Calculated properties

According to RPBE ΔSCF on r2SCAN+rVV10 geometries, a surface Ir atom (bonded to 9 Ir, and to N of the adsorbate; 1.1 Å below the adsorbate-free surface's top heavy atom) beside intact adsorbed HNEtMe on 0.25 ML O(fcc)/Ir(111)-(2×2) (coverage 0.98 per nm²) (remark: its lab check passed, but had no case like this) has an Ir 4f7/2 binding energy (referenced to the Fermi level, calibrated to one measured line) of 60.48 eV and an Ir 4f7/2 binding energy shift relative to the substrate peak of -0.33 eV.